First-principles data

According to rev-vdW-DF2, SiHN(C(CH₃)(NCH(CH₃)₂))(CH(CH₃)₂)* → iPr-amd* + SiH* on the Ni/Si-terminated NiSi(111) surface (iPr-amd: N,N'-diisopropylacetamidinate) (remark: not checked against measurements; the surface itself rearranges) has a reaction energy with each species adsorbed separately of -0.76 eV. At the r2SCAN level, the point defect Nᵢ in alpha-quartz SiO₂ in P3₂21, #154 (total magnetic moment 0 μB for q = -1 and 1 μB for q = -2, metastable configuration at q = -1) (remark: a lower electronic state was found; one charge is never the lowest (negative U); such values missed their lab check) shows a ΔE_rel at q = -1, initial geometry q = -2 of 2.63 eV. At the harmonic transition-state theory on r2SCAN+rVV10//rev-vdW-DF2 level, the surface reaction NH₃(ads) + Cl(ads) → NH₂(ads) + HCl(ads) on Ni-terminated δ-Ni₂Si(100) in the b < a < c setting (remark: the same calculation in rev-vdW-DF2 missed its lab check on barriers) shows a log10(k_f/s⁻¹) at 200 °C, per site at unit coverages of -1.7, a log10(k_f/s⁻¹) at 300 °C, per site at unit coverages of 0.7, a log10(k_f/s⁻¹) at 400 °C, per site at unit coverages of 2.4 and a log10 of the site-normalized backward rate constant in s⁻¹ at unit coverages, 300 °C of 10.7. At the scalar-relativistic CCSD(T) level, an isolated pair of neutral K and Au atoms (lowest electronic state found, head-on collision, by centre-of-mass energy) (remark: not checked against measurements) shows an internuclear separation at closest approach for E = 1 eV of 1.988 Å, an internuclear separation at closest approach for E = 3 eV of 1.865 Å, an internuclear separation at closest approach for E = 10 eV of 1.638 Å, an internuclear separation at closest approach for E = 30 eV of 1.386 Å, an internuclear separation at closest approach for E = 100 eV of 1.101 Å and an internuclear separation at closest approach for E = 300 eV of 0.860 Å. According to rev-vdW-DF2, C₂H₄* dissociation to CH₂CH* + H* at the (321) surface of molybdenum (remark: this method missed its lab check) has an E_TS − E_IS, with the adsorbed reactant as initial state of 0.57 eV and a transition-state level on the energy profile, with the gas-phase reactant as zero of -1.24 eV. According to transition-state theory with Eckart tunneling on PW6B95-D3(BJ)//ωB97X-D3(BJ), the gas-phase abstraction Ru(cymene)(chd) + OH → Ru(cyclo[C(C(CH3)2)CHCHC(CH3)CHCH])(chd) + H2O (chd: 1,3-cyclohexadiene, cymene: p-cymene) (remark: not checked against measurements; overstated, as the saddle lies below the reactants) has a log10 of the high-pressure-limit rate constant (cm³ molecule⁻¹ s⁻¹) at 100 °C of -9.3, a log10 of the high-pressure-limit rate constant (cm³ molecule⁻¹ s⁻¹) at 200 °C of -9.2, a log10 of the high-pressure-limit rate constant (cm³ molecule⁻¹ s⁻¹) at 300 °C of -9.4 and a log10 of the high-pressure-limit rate constant (cm³ molecule⁻¹ s⁻¹) at 400 °C of -9.7. According to ωB97X-D3(BJ), gaseous SiH⁺ (singlet, cation of: silylidyne radical) has an interatomic distance d(Si-H) of 1.511 Å. According to transition-state theory on RPBE//r2SCAN+rVV10, the ligand transfer F* + SiHCl(CH3)2 → Cl* + SiHF(CH3)2, which hands Cl to a top Al atom (originally bonded to 5 F) on 5-coordinate surface site on α-AlF₃(01-12) (lateral cell area of 1.92 nm²) (remark: r2SCAN+rVV10 missed its lab check on barriers; the products lie above the transition state) has a log10 of the pseudo-first-order rate constant in s⁻¹ per free site, from the gas at 1 Torr and 150 °C of -9.5, a log10 of the pseudo-first-order rate constant in s⁻¹ per free site, from the gas at 1 Torr and 250 °C of -7.7 and a log10 of the pseudo-first-order rate constant in s⁻¹ per free site, from the gas at 1 Torr and 350 °C of -6.5. At the r2SCAN with HSE06 band edges level, the point defect Asᵢ in ordered In₀.₁₂₅Al₀.₈₇₅N in Cm, #8 (chemically ordered alloy, μ_As − μ_As(element) = -0.78 eV) (remark: a lower state may be missing; not converged with the cell's size; not checked against measurements) shows an energy of formation for net charge -1 with the electron chemical potential at the VBM of 11.37 eV. At the RPBE ΔSCF on r2SCAN+rVV10 geometries level, a C atom (in C8H13Pt; bonded to H and 2 C, and to 2 W of the surface; one of 2 alike) of reacted Pt(MeCp)Me3 (split into C8H13Pt (on W) and CH3 (on W)) on adsorbate-free W (110) facet (surface coverage 0.88 nm⁻²) (remark: not checked against measurements; other products may be lower) shows a core-level C 1s binding-energy shift (relative to C bonded to H, 2 C and Pt in gaseous Pt(MeCp)Me3, 1.43, 1.43 and 2.33 Å from its heavy neighbours, after adding the adsorbate-free surface's work function) of -0.87 eV. At the LAK level, substitutional O_N in the TiN(001)-electrode/a-Ta₂O₅/TiN(001)-electrode stack (in the electrode, 4.2 Å from interface 1, coordinated by 6 Ti, 8.6×10¹³ cm⁻²) (remark: one site in one model; the oxide holds a little charge at the Fermi level; only its sign was checked against measurements) shows a Δφ_bn (positive if EWF rises) of 0.02 eV. At the r2SCAN level, the point defect Moᵢ in Si-I (lowest-energy structure taken separately for each charge) shows a minimum eigenvalue of the elastic dipole tensor P(q = +1), electron chemical potential at the VBM (positive for a defect that expands the host) of 2.8 eV, an intermediate principal value of the elastic dipole tensor (positive = expansive) for charge state +1, Fermi level at the VBM of 3.1 eV and a P_max(q = +1, E_F = E_VBM), largest eigenvalue of the elastic dipole tensor (positive = expansion) of 3.1 eV.